| Compound | Case | Theory | Remark | Shortest bond from adsorbate C to surface Ir [Å] | Longest C-C bond length within the adsorbate [Å] | Longest C-H bond length within the adsorbate [Å] |
|---|---|---|---|---|---|---|
| CH2CCHC* on C-precovered Ir(111), 3.9 C nm⁻² | 1.03 nm² of surface per periodic cell | rev-vdW-DF2 | the search may have missed a lower arrangement of the layer | 1.98 | 1.46 | 1.10 |